Computed values

ZnO (zinc monoxide) (space group P63/mmc) / DFT (LDA) / energy relative to wurtzite 369.8 meV atom⁻¹
BP (boron monophosphide) (space group P63/mmc) / DFT (LDA) (remark: doubtful: it includes the strain energy of another functional's geometry) / energy relative to wurtzite 1175 meV atom⁻¹